Computed values

Compound & Symmetry & Functional & Electron effective mass [m_e] & lab value \\
\hline
Bi$_{2}$CaMn$_{2}$ & P2$_{1}$/m, no. 11 & r2SCAN+rVV10 & 0.94 & - \\
4H-silicon carbide & P6$_{3}$mc, no. 186 & HSE06 with spin-orbit coupling where it matters, over all directions & 0.36 & electron mass = 0.36 m_e (4H, conductivity) \\
BaGa$_{4}$O$_{7}$ & C2/c, no. 15 & r2SCAN & 0.38 & - \\
Ca$_{3}$MoN$_{4}$ & Pmn2$_{1}$, no. 31 & HSE06 with spin-orbit coupling where it matters, over all directions & 1.42 & - \\